First-principles data

When TaRuCoAl (P4mm) is calculated with MACE-MPA-0 (machine-learned potential), the lowest optical-branch frequency at the BZ center (negative for an imaginary mode) is 132.3 cm^-1.
We ran LDA on a (111) surface slab of Fe₃Ga (about 8 Å thick, with Mn for the outermost Fe) and found that its magnetization M is 2.04 Bohr magnetons per atom.
We ran PBEsol on neutral interstitial O in willemite-II trisilicon tetranitride (56-atom cell, N-rich) and found that its E_form is 1.74 eV.
We ran r2SCAN on a (0 0 1) slab of anatase hafnium(IV) oxide (5.2 Å film) (remark: doubtful: it includes the strain energy of another functional's geometry) and found that its specific surface energy is 1.45 J/m².
Measurements on SiO2 (amorphous) find a mean surface energy of 0.26 J/m² (296 K, total surface energy, anhydrous, heat of solution). We ran PBE on the (001) surface of stishovite (SiO2) (P42/mnm) (6.7 Å film) (remark: doubtful: it includes the strain energy of another functional's geometry) and found that its specific surface energy is 2.63 J/m².
We ran r2SCAN on a (1 0 0) slab of TiNbO₄ (Cmmm) (9.9 Å film) and found that its electron work function is 4.78 eV.
We ran r2SCAN on YPaO₄ (I4₁/amd) and found that its formation energy per atom is -4.03 eV per atom.
We ran LDA on an In dopant on a Si site (next to 4 Ge) in Si₄CGe₃ (R3m) (25% In) and found that its D(E) averaged from about 0.4 eV below to about 0.4 eV above E_F is 0.183 states/eV per atom.
When a (112̄0) slab of calcium subnitride (R3̄m) (7.2 Å film) is calculated with PET-MAD-S 1.6 (machine-learned potential), the specific surface energy is 0.87 J/m².
When V₂TaNbO₈ (C222) is calculated with r2SCAN, the volumetric mass density is 5.724 g/cc, the avg. NN distance r_NN is 1.980 Å, the a is 5.499 Å, the cell parameter along the b axis is 9.668 Å, the unit cell dimension c is 5.497 Å and the avg. distance from Nb to its 6 NNs is 1.982 Å.
We ran PBEsol on neutral interstitial N in Na₅NiSO₂ (P4/mmm) (36-atom cell, from the pure elements) and found that its E_form is 1.87 eV.
We ran PBEsol on a (0 1 0) slab of monoclinic digallium trisulfide (9.6 Å film) and found that its specific surface energy is 0.50 J/m².